We ran rVV10 on HfSeTe [P-3m1] and found that its D(E) averaged from about 0.2 eV below to about 0.2 eV above E_F is 0.252 states/eV per atom.